Simulation summary

Calculations on CdGePAs (I212121, #24) with DFT-r2SCAN yield a volumetric mass density of 5.073 g/cm3, a mean NN distance of 2.428 Å, a lattice parameter a of 5.824 Å, a lattice constant b of 5.905 Å, a unit cell dimension c of 11.08 Å and an average distance d_avg from Ge to the 4 nearest atoms of 2.391 Å. With DFT-r2SCAN, we obtain for CuAgB2Se4 (I-4) a volumetric mass density of 5.846 g/cm3, a mean NN distance of 2.193 Å, a lattice parameter a of 5.521 Å, a unit cell dimension c of 9.486 Å, an average distance d_avg from Cu to the 4 nearest atoms of 2.454 Å and an average distance d_avg from Ag to the 4 nearest atoms of 2.569 Å. With DFT-r2SCAN, we obtain for Hf5Ti3Mo6 (Pm, #6) a volumetric mass density of 10.75 g/cm3, a mean NN distance of 2.766 Å, a lattice parameter a of 7.397 Å, a lattice constant b of 4.542 Å, a unit cell dimension c of 7.931 Å and a conventional unit cell angle β of 110.8 deg. With r2SCAN+rVV10, we obtain for Ge2O3 (R-3, #148) a volumetric mass density of 4.881 g/cm3, a mean NN distance of 1.904 Å, a lattice parameter a of 4.845 Å, a unit cell dimension c of 19.41 Å and an average distance d_avg from Ge to the 3 nearest atoms of 1.929 Å. Calculations on La3Ga6Si5Ge (R3, #146) with DFT-r2SCAN yield a volumetric mass density of 5.276 g/cm3, a mean NN distance of 2.633 Å, a lattice parameter a of 7.484 Å, a unit cell dimension c of 20.40 Å, an average distance d_avg from Ge to the 4 nearest atoms of 2.574 Å and an average distance d_avg from Si to the 4 nearest atoms of 2.522 Å. Calculations on AgPt3Cu2Al10 (Amm2) with DFT-r2SCAN yield a volumetric mass density of 7.615 g/cm3, a mean NN distance of 2.610 Å, a lattice parameter a of 5.597 Å, a lattice constant b of 5.579 Å, a unit cell dimension c of 15.22 Å and an average distance d_avg from Ag to the 12 nearest atoms of 2.767 Å. With DFT-r2SCAN, we obtain for SrCaSe3S (Aem2, #39) a volumetric mass density of 4.337 g/cm3, a mean NN distance of 2.585 Å, a lattice parameter a of 7.709 Å, a lattice constant b of 8.879 Å, a unit cell dimension c of 8.875 Å and an average Se nearest-neighbor distance of 2.349 Å. With DFT-r2SCAN, we obtain for BaSr3V2O8 (Amm2) a volumetric mass density of 5.504 g/cm3, a mean NN distance of 2.127 Å, a lattice parameter a of 5.437 Å, a lattice constant b of 5.426 Å, a unit cell dimension c of 12.89 Å and an average distance d_avg from Sr to the 9 nearest atoms of 2.678 Å. Calculations on Y6Rh4Zn5Au (Amm2) with DFT-r2SCAN yield a volumetric mass density of 7.466 g/cm3, a mean NN distance of 2.745 Å, a lattice parameter a of 7.741 Å, a lattice constant b of 12.07 Å, a unit cell dimension c of 6.993 Å and an average distance d_avg from Au to the 10 nearest atoms of 3.019 Å. With DFT-r2SCAN, we obtain for Mg2GePbP4 (I-4) a volumetric mass density of 3.890 g/cm3, a mean NN distance of 2.421 Å, a lattice parameter a of 5.846 Å, a unit cell dimension c of 11.30 Å and an average distance d_avg from Mg to the 4 nearest atoms of 2.543 Å. Calculations on Ba4SrAu2O8 (I4/mmm, #139) with DFT-HSE06 yield a volumetric mass density of 7.550 g/cm3, a mean NN distance of 2.256 Å, a lattice parameter a of 8.556 Å, a unit cell dimension c of 6.964 Å, an average distance d_avg from Ba to the 8 nearest atoms of 2.781 Å and an average distance d_avg from Sr to the 8 nearest atoms of 2.772 Å. Calculations on Ta4NbW5 (Cmmm, #65) with DFT-r2SCAN yield a volumetric mass density of 17.18 g/cm3, a mean NN distance of 2.775 Å, a lattice parameter a of 4.550 Å, a lattice constant b of 16.22 Å, a unit cell dimension c of 4.547 Å and an average distance d_avg from W to the 8 nearest atoms of 2.780 Å. With DFT-PBEsol, we obtain for Li8Te3SeO16 (P2, #3) a volumetric mass density of 4.315 g/cm3, a mean NN distance of 1.892 Å, a lattice parameter a of 6.019 Å, a lattice constant b of 6.004 Å, a unit cell dimension c of 8.235 Å and a conventional unit cell angle β of 90.53 deg. Calculations on Nb2TaMo2W4 (C2/m, #12) with DFT-r2SCAN yield a volumetric mass density of 14.54 g/cm3, a mean NN distance of 2.751 Å, a lattice parameter a of 13.18 Å, a lattice constant b of 4.527 Å, a unit cell dimension c of 5.316 Å and a conventional unit cell angle β of 111.2 deg. Calculations on Sr5CaZn4Ga2 (P3m1, #156) with DFT-r2SCAN yield a volumetric mass density of 4.281 g/cm3, a mean NN distance of 3.281 Å, a lattice parameter a of 5.429 Å, a unit cell dimension c of 13.36 Å, an average distance d_avg from Ca to the 8 nearest atoms of 3.303 Å and an average distance d_avg from Sr to the 8 nearest atoms of 3.335 Å. With DFT-HSE06, we obtain for HfTiNi2SiGe (Cm) a volumetric mass density of 8.102 g/cm3, a mean NN distance of 2.402 Å, a lattice parameter a of 13.32 Å, a lattice constant b of 4.005 Å, a unit cell dimension c of 6.937 Å and a conventional unit cell angle β of 99.99 deg.